Calculated properties

Task: estimate the B2GP-PLYP-D3(BJ)//ωB97X-D3(BJ) result for the electron-induced ion-pair dissociation of gaseous AlCl(NiPr₂) into the AlCl⁻ anion and a rearranged NiPr₂⁺ cation (remark: not checked against measurements).
Answer: thermochemical threshold at 0 K 6.86 eV

Q: What does r²SCAN give for a Zn atom (neighbours O at 2.02, 2.06, 2.09, 2.17 and 2.19 Å; H at 1.92 Å; nearest metal Ga at 2.84 Å; 1.92 Å from the defect) at interstitial H (charge 0; as H on metal; nearest metals Zn at 1.9 Å, In at 2.0 Å, Ga at 2.6 Å, In at 2.9 Å and Zn at 3.0 Å) in amorphous InGaZnO_x (In/Ga/Zn molar ratio 3/1/2) (remark: a learned potential made the glass; the structure isn't a minimum in HSE06; the isotropic part lacks core polarization; this form is never the stable one in HSE06)?
A: The isotropic part of the ⁶⁷Zn hyperfine interaction is -34.8 MHz, the ⁶⁷Zn hyperfine coupling Axx (smallest-magnitude principal value) is -23.9 MHz, the ⁶⁷Zn hyperfine tensor eigenvalue of second-largest magnitude is -35.2 MHz and the ⁶⁷Zn hyperfine coupling Azz (largest-magnitude principal value) is -45.3 MHz.

Q: What does ωB97X-D3(BJ) give for the transition state of the gas-phase ligand exchange Cu(iPr-amd) + SiH3N(CH3)2 → Cu(N(CH3)2) + SiH3N(C(CH3)(NCH(CH3)2))(CH(CH3)2) (singlet path, step 1 of 2; iPr-amd: N,N'-diisopropylacetamidinate)?
A: The distance between the Si and N atoms that become bonded in the reaction is 2.39 angstrom and the Si-N MBO (bond formed on reaction) is 0.34.

Task: estimate the ωB97M-V//ωB97X-D3(BJ) result for the homogeneous gas reaction in which SiH₂Cl₂ and AlH₃ swap ligands to yield SiH₃Cl and AlH₂Cl (remark: not checked against measurements).
Answer: enthalpy of reaction at 298 K -68.6 kJ/mol, reaction Gibbs energy ΔrG at 100 °C and 1 bar -72.2 kJ/mol, reaction Gibbs energy ΔrG at 200 °C and 1 bar -73.1 kJ/mol, reaction Gibbs energy ΔrG at 300 °C and 1 bar -74.0 kJ/mol and reaction Gibbs energy ΔrG at 400 °C and 1 bar -74.8 kJ/mol

Q: What does harmonic transition-state theory on r2SCAN+rVV10//rev-vdW-DF2 give for Si–N bond scission in SiN* to give Si* and N* on Co/Si-terminated CoSi(100) (remark: the same calculation in rev-vdW-DF2 missed its lab check on barriers; the energy of spin polarization is rev-vdW-DF2's; the saddle has no imaginary mode on a rigid slab; the slab's lower magnetic state isn't used)?
A: The common logarithm of the rate constant of the back reaction in s⁻¹ per site, at 300 °C and unit coverages is 8.0.

Q: What does r2SCAN+rVV10 give for tetragonal (P42/nmc) ZrO2 with S on 6.25% of the anion sites (Zr₃₂O₆₀S₄ supercell, zero stress) (remark: the tetragonal cell is distorted, and is tetragonal only on average)?
A: The crystal volume per cation-sublattice site is 35.65 Å^3.

Q: What does r2SCAN on r2SCAN+rVV10 geometries give for a slab model of the orthorhombic Pca21 Hf₀.₅Zr₀.₅O₂ (001) surface (free-standing, 6 cation layers) (polar axis c, Hf and Zr in alternate planes, at -3% biaxial strain, bare, faces named by its polarization as cut) (remark: not checked against measurements)?
A: The total energy of the uncleaved crystal at matching strain relative to that of undeformed monoclinic bulk (space group P21/c) is 165.9 meV per cation.

Task: estimate the ωB97X-D3(BJ) result for gaseous InOF⁺ (doublet, cation of: fluorooxoindium).
Answer: indium–oxygen distance 1.927 angstrom, indium–fluorine distance 1.849 angstrom and F–In–O angle 180 deg

Task: estimate the rev-vdW-DF2 result for the band of the bend of CH bonded to two C and Ru (mixed with the C-C stretch of CH bonded to two C and Ru; umbrella of CH3 bonded to C; the highest in wavenumber of 5 such; 2 modes per cell) at the reacting site after the step O-H* + Ru(EtCp)(dmpd) → O-Ru(EtCp)* + Hdmpd (dmpd = 2,4-dimethylpentadienyl) on SiO₂(101) (α-cristobalite, 4.9 single silanols/nm²) (cell covering 1.6 square nanometres) (remark: such values missed their lab check in r2SCAN+rVV10; the product may have lower forms).
Answer: ω_harm (intensity-weighted mean) 1367 cm^-1

Q: What does r²SCAN give for an O atom (bonded to 2 In and 2 Zn; 3.54 Å from the defect) at interstitial H (charge +1; as a hydroxyl; nearest metals Ga at 2.4 Å, Zn at 2.5 Å, Zn at 2.6 Å, Zn at 2.8 Å and Ga at 2.9 Å) in amorphous In-Ga-Zn oxide (In:Ga:Zn = 1:1:2) (remark: not checked against measurements; a learned potential made the glass; without the cell's charged background, about 0.2 eV higher per unit of positive charge; with the core hole its sign may differ)?
A: The ΔEB(O 1s, initial state) with respect to the pristine-film O average is 0.21 eV and the initial-state O 1s core-level binding energy shift relative to the same atom in the defect-free structure is 0.11 eV.

Task: estimate the HSE06 + Boltzmann transport with a constant mean free path result for PtAg3 [Pm-3m] (r2SCAN structure) (remark: the same calculation in r2SCAN missed its lab check).
Answer: single-band carrier concentration at 295 K from the absolute value of the mean RH 13.3 ×10²² cm⁻³ and Hall mobility per nanometre of carrier mean free path (T = 295 K) 0.444 cm²/Vs

Q: What does rev-vdW-DF2 give for atomic Rh adsorbed on Rh(111) precovered with 9.9 AlF per nm² (1.01 nm² of surface per periodic cell)?
A: The net QTAIM charge on the adsorbate is -1.60 e, the adsorbate-induced work function change is 0.19 eV and the ω_max of the adsorbate (harmonic) is 172 cm^-1.

Q: What does RPBE-D3//r2SCAN+rVV10 give for acetylacetone (enol) adsorbed on a free monolayer of WS2 (molecularly adsorbed at 0.72 per nm²) (remark: not checked against measurements)?
A: The Ead (negative values indicate attraction to the surface) is -0.57 eV.

Q: What does r2SCAN with semicore states give for a Zn atom (bonded to 5 O at 2.03 to 2.13 Å) in amorphous In-Ga-Zn oxide (In:Ga:Zn = 4:2:3) (defect-free, quenched sample 2) (remark: such values missed their lab check; a learned potential made the glass)?
A: The QCC C_Q for Zn-67 is 7.2 MHz.

Task: estimate the HISS result for H_i near the a-Al₂O₃/a-SiO₂ interface (1.5 Å from interface 2 in a-SiO₂, bonded to 1 O for q = +1 and to 1 Al for q = -1) (remark: one site in one model; its depth differs with its charge; the same calculation in HSE06 missed its lab check).
Answer: thermodynamic transition level ε(+1/-1) relative to the valence band maximum of amorphous Al₂O₃ 4.51 eV

Q: What does r2SCAN with HSE06 band edges give for a substitutional K impurity (KGe) in diamond-cubic germanium (remark: a further charge may be stable; a charge may not be stable; this method missed its lab check)?
A: The lowest stable charge state is -3 e.

Task: estimate the r2SCAN+rVV10 result for the reaction O-H* + TiCl4 → O-TiCl3* + HCl at a full inhibitor layer of aniline (bound by aniline + OH* → C6H6N* + H2O; 2.7 per nm²), less one molecule per cell, on amorphous TiO₂ with 4.1 OH per 100 Å² of surface (cell footprint 1.46 nm²) (remark: not checked against measurements; one patch of a glass that a learned potential made).
Answer: ETS relative to the separated reactants -0.96 eV, activation barrier from the adsorbed state 0.98 eV, ΔE‡ shift of the TS level by the inhibitor (inhibited − uninhibited, best site on each) 0.11 eV, ΔE_rxn (separated reactants → adsorbed products) -1.14 eV and ΔEr for non-interacting reactants going to non-interacting products -0.77 eV

Q: What does r2SCAN-D4//ωB97X-D3(BJ) give for the reaction NH₂Br(g) + e⁻ → NHBr⁺(g) + H⁻(g) + e⁻ (remark: not checked against measurements; a ground state's spin is unsure)?
A: The thermochemical threshold at 0 K is 13.13 eV.

Task: estimate the r2SCAN+rVV10 result for tricarbonyl(cycloheptatriene)molybdenum adsorbed on β-Si3N4(0001) with 6.0 OH and 6.0 NH per nm² (1.50 nm² cell) (remark: the slab has a lower form).
Answer: d(O_ads–H_surf), shortest 1.98 angstrom and q_Bader of the adsorbed molecule 0.00 e

Q: What does r2SCAN+rVV10 give for the reaction HI(g) → I(surface) + 1/2 H2(g) on initially bare Al(110), after adsorbing 1.1 I per nm² (0.90 nm² cell) (remark: this method missed its lab check)?
A: The mean energy of reaction for building up this coverage from zero is -1.69 eV.

Q: What does HISS give for W on Ga's site near the interface of amorphous SiO2 on amorphous InGaZnO4 (6.1 Å into the amorphous InGaZnO4 from interface 1) (remark: one site in one model; the glass itself may hold the carrier; includes a wider rearrangement of the stack; an unsure charge correction; the same calculation in HSE06 missed its lab check)?
A: The thermodynamic transition level ε(+3/+2) relative to the valence band maximum of amorphous InGaZnO₄ is 3.05 eV.

Task: estimate the ωB97M-V/C-PCM//B3LYP-D4 result for the reaction of HF with B(OH)₂–NHSiH₃ (model compound for SiBN) that cleaves the B–N linkage in aqueous solution (microsolvated by 3 extra waters, 1 mol/L etchant, associative route) (remark: this method missed its lab check; the change with temperature is unreliable).
Answer: log10 of the reaction rate per bond in 1/s from the Eyring equation at 80 °C with 1 M etchant -0.4

Task: estimate the HSE06 (relaxed in HSE06) result for nitrogen incorporated in place of oxygen in the amorphous Ga₂O₃ network (site: O, original bonds: O–Ga 1.81 Å, O–Ga 1.89 Å, O–Ga 1.90 Å) (remark: a learned potential made the glass; not checked against measurements, and a related check on crystals missed; the RPA puts such levels lower in energy; one site in one model).
Answer: (+/-) CTL below the CBM 1.39 eV

Task: estimate the r²SCAN result for slip by 1/2[110] on the (001) plane in BN (boron nitride) [F4̄3m, no. 216] (glide plane in the 0.90 Å interlayer gap) (remark: not checked against measurements).
Answer: unstable SFE with out-of-plane relaxation only 14809 mJ/m², normalized displacement at the GSFE curve maximum, with atoms relaxed only normal to the fault plane 0.5 and τ_max (relaxed only along the normal) 190.13 GPa